Q: What does DFT (LDA) give for an antiparallel bilayer of boron phosphide on MoS2 in AbA Ac stacking (site order bottom to top, uppercase = anion, coherently strained layers) (remark: not checked against measurements)?
A: The energy relative to AbA Ba stacking is 23.36 meV per unit cell, the interlayer spacing between the facing atomic planes is 3.599 Å and the electrostatic potential step (vacuum above minus below) is 160.1 mV.